First-principles data

| compound | symmetry | functional | density of states within about 0.4 eV of the Fermi energy [states/eV per atom] |
|---|---|---|---|
| GeSi | I4/mmm | TM | 0.449 |